Computed values

Within r2SCAN+rVV10//rev-vdW-DF2, the reaction CCN* → CN* + C* on Al-terminated RuAl(100) (remark: the same calculation in rev-vdW-DF2 missed its lab check) is found to have an activation energy (E_a) relative to the adsorbed reactant state of 2.00 eV.